Task: estimate the r2SCAN+rVV10 result for C14 Ru$_2$Sc(10$\bar{1}$1).
Answer: E$_{surf}$ 2.62 J/m²

Task: estimate the r2SCAN result for hexagonal B$_2$CeIr$_3$(10$\bar{1}$2) (space group P6/mmm, No. 191).
Answer: E$_{surf}$ 1.99 J/m²

Q: What does r2SCAN give for triclinic CsGeS$_5$V (space group P$\bar{1}$, No. 2)?
A: The net magnetic moment μ is 0.00 μB per atom.

Task: estimate the a search for surface states (r2SCAN+rVV10) result for tetragonal ordered GaSb$_{0.5}$P$_{0.5}$ (space group I$\bar{4}$2d, No. 122) (remark: may differ on a face or cut of like energy).
Answer: calculated in-gap extent of unoccupied surface states below the bulk CBM 0.33 eV, calculated energy by which filled surface states extend into the bandgap 0.00 eV and calculated portion of the bandgap spanned by surface states 0.33 eV